Calculated properties

1. hexagonal Sc6WSb2 (space group #189), (10-10)-oriented surface, 6.5 Å film: r²SCAN surface energy 1.0 J/m2